Calculated properties

RbCuTiN$_2$ (P$\bar{4}$m2) by PET-OMAD-S (machine-learned potential) => c$_{11}$ 182.0 GPa, c$_{12}$ 88.30 GPa, c$_{13}$ 26.39 GPa, c$_{33}$ 123.1 GPa, c$_{44}$ -12.39 GPa
PbSiS4 (P-4m2, tetragonal), keeping the GeSiS4 lattice by DFT-LDA => c$_{11}$ 188.1 GPa, c$_{12}$ 13.87 GPa, c$_{13}$ 32.22 GPa, c$_{33}$ 63.92 GPa, c$_{44}$ 16.29 GPa
K$_2$CdSiSe$_4$ (I$\bar{4}$) by DFT (PBE) => c$_{11}$ 47.97 GPa, c$_{12}$ 17.06 GPa, c$_{13}$ 17.84 GPa, c$_{33}$ 19.14 GPa, c$_{44}$ 10.83 GPa
lanthanum lutetium oxide (LaLuO$_3$) (P3m1) by SevenNet-l3i5 (machine-learned potential) => c$_{11}$ 191.6 GPa, c$_{12}$ 141.0 GPa, c$_{13}$ 75.90 GPa, c$_{33}$ 139.9 GPa, c$_{44}$ 56.07 GPa
ScZnAlC$_2$ (P$\bar{4}$m2) by MACE-MPA-0 (machine-learned potential) => c$_{11}$ 167.7 GPa, c$_{12}$ 170.0 GPa, c$_{13}$ 67.71 GPa, c$_{33}$ 177.8 GPa, c$_{44}$ -27.05 GPa
CoCu (Pm$\bar{3}$m) by EAM (force field) => c$_{11}$ 116.6 GPa, c$_{12}$ 131.9 GPa, c$_{44}$ 102.8 GPa
AuTa (P4/mmm), on the lattice of AuCu by CHGNet 0.3.0 (machine-learned potential) => c$_{11}$ 461.3 GPa, c$_{12}$ 373.2 GPa, c$_{13}$ 420.9 GPa, c$_{33}$ 417.0 GPa, c$_{44}$ 180.4 GPa
tetrairon nitride (Fe$_4$N) (Pm$\bar{3}$m) by r2SCAN meta-GGA (remark: doubtful) => c$_{11}$ 299.2 GPa, c$_{12}$ 154.9 GPa, c$_{44}$ -0.56 GPa
BaPbH$_6$ (R$\bar{3}$m) by WC => c$_{11}$ 68.92 GPa, c$_{12}$ 17.35 GPa, c$_{13}$ 6.41 GPa, c$_{33}$ 124.2 GPa, c$_{44}$ -0.50 GPa
cubic tungsten carbide, on the lattice of TaC by SevenNet-0 (machine-learned potential) => c$_{11}$ 300.2 GPa, c$_{12}$ 286.5 GPa, c$_{44}$ -33.01 GPa
ordered In$_{0.5}$Al$_{0.5}$ (Pm$\bar{3}$m), on the lattice of InSn by MACE-MPA-0 (machine-learned potential) => c$_{11}$ 11.47 GPa, c$_{12}$ 16.36 GPa, c$_{44}$ -1.64 GPa
ZnSnO2 (P4mm) by MACE-MPA-0+D3(BJ) (machine-learned potential) (remark: doubtful: the cell is unstable against strain in DFT) => c$_{11}$ 101.2 GPa, c$_{12}$ 63.92 GPa, c$_{13}$ 6.48 GPa, c$_{33}$ 17.61 GPa, c$_{44}$ -1.99 GPa
K5LiSe3 (P-62m) by PET-MAD-S 1.6 (machine-learned potential) (remark: doubtful: the cell is unstable against strain in DFT) => c$_{11}$ 24.95 GPa, c$_{12}$ 22.74 GPa, c$_{13}$ 0.02 GPa, c$_{33}$ 23.26 GPa, c$_{44}$ -4.08 GPa
CrAuZn$_2$ (P4/mmm) by PET-OMat-S (machine-learned potential) (remark: not the ground state) => c$_{11}$ 89.13 GPa, c$_{12}$ 90.92 GPa, c$_{13}$ 79.27 GPa, c$_{33}$ 160.6 GPa, c$_{44}$ 55.51 GPa
Cs$_2$Zn$_3$N$_2$Te (P6/mmm) by MACE-MPA-0 (machine-learned potential) => c$_{11}$ 69.28 GPa, c$_{12}$ 50.19 GPa, c$_{13}$ 5.07 GPa, c$_{33}$ 43.38 GPa, c$_{44}$ -0.40 GPa
ordered Sn$_{0.25}$Si$_{0.75}$ (P$\bar{4}$m2), on the lattice of GeSi3 by GFN1-xTB (tight binding) => c$_{11}$ 154.8 GPa, c$_{12}$ 80.49 GPa, c$_{13}$ 99.88 GPa, c$_{33}$ 141.4 GPa, c$_{44}$ -20.14 GPa
BaSiCO (P3m1) by SevenNet-0 (machine-learned potential) => c$_{11}$ 133.6 GPa, c$_{12}$ 43.06 GPa, c$_{13}$ 69.56 GPa, c$_{33}$ 201.9 GPa, c$_{44}$ -85.72 GPa
MgAgZn2 (Fm-3m) by PET-OMat-S (machine-learned potential) => c$_{11}$ 61.28 GPa, c$_{12}$ 72.11 GPa, c$_{44}$ 50.52 GPa
beta-titanium by optB88-vdW (remark: doubtful: the cell is unstable against strain in DFT) => c$_{11}$ 97.19 GPa, c$_{12}$ 115.1 GPa, c$_{44}$ 35.94 GPa
Au$_3$AsS$_3$ (R3c) by SevenNet-0 (machine-learned potential) => c$_{11}$ 20.40 GPa, c$_{12}$ 9.50 GPa, c$_{13}$ 11.30 GPa, c$_{33}$ 7.06 GPa, c$_{44}$ 3.20 GPa
RuCu$_2$ (Fm$\bar{3}$m), on the lattice of CoCu2 by PET-OMat-S (machine-learned potential) => c$_{11}$ 207.8 GPa, c$_{12}$ 236.5 GPa, c$_{44}$ -38.10 GPa
fluorite-type copper dialuminide by EAM (force field) => c$_{11}$ 121.6 GPa, c$_{12}$ 83.69 GPa, c$_{44}$ -6.83 GPa
InAlO$_3$ (R3m) by PBE+D3(BJ) (remark: doubtful: the cell is unstable against strain in DFT) => c$_{11}$ 149.3 GPa, c$_{12}$ 163.2 GPa, c$_{13}$ 64.50 GPa, c$_{33}$ 72.48 GPa, c$_{44}$ -3.22 GPa
EuIn2Si2 (P4mm) by PET-OMat-S (machine-learned potential) => c$_{11}$ 66.90 GPa, c$_{12}$ 21.18 GPa, c$_{13}$ 21.68 GPa, c$_{33}$ 53.73 GPa, c$_{44}$ -6.42 GPa